DFT results

[DFT (LDA)] monoclinic Bi2In2Te3S3 in Pm, no. 6: mixing enthalpy with respect to R3m BiInS3 and R3m BiInTe3 = 41.24 meV atom⁻¹